Calculated properties

[PBE] trigonal In2CS (space group #156), tin substitutional on indium (Sn(In)) (4-fold site), +1% biaxial strain in the (0001) plane (indexed on the ordered cell), 5.56% Sn doping: computed E_LUMO − E_HOMO = 0.000 eV
[PBE0] ε-GaTe, phosphorus substitutional on tellurium (P(Te)) (site 1 of 2), substitution level 1/16: computed E_LUMO − E_HOMO = 0.000 eV
[PW91] rhombohedral Mg2TaMoO6 (magnesium tantalum molybdenum oxide) (space group #146), neutral magnesium antisite on the tantalum site (Mg(Ta)), simulation box of 40 atoms (remark: not the ground state): computed E_LUMO − E_HOMO = 0.108 eV
[r2SCAN] 1T-TiS2, ε_biaxial = +1%, strain plane (0001): computed E_LUMO − E_HOMO = 0.109 eV
[LDA] trigonal TiSn2S4Se2 (space group #156), neutral titanium self-interstitial (Ti(i)), simulation box of 36 atoms (remark: doubtful: the moment doesn't fit the electron count, so bands are partly filled on this k-mesh): computed E_LUMO − E_HOMO = 0.000 eV
[optB88-vdW] orthorhombic ordered W0.25Mo0.75S2 (space group #25), bismuth substitutional on molybdenum (Bi(Mo)) (site 2 of 3), substitution level 1/6: computed E_LUMO − E_HOMO = 0.000 eV
[revTPSS] monoclinic ZrSe2 (zirconium selenide) (space group #14), niobium substitutional on zirconium (Nb(Zr)), doped with 25% niobium: computed E_LUMO − E_HOMO = 0.000 eV
[PBE+D3(BJ)] Na2Sr2CS (space group P-6), Br substituting for S (site 2 of 3), 1 in 6 (remark: doubtful: the moment doesn't fit the electron count, so bands are partly filled on this k-mesh): computed E_LUMO − E_HOMO = 0.000 eV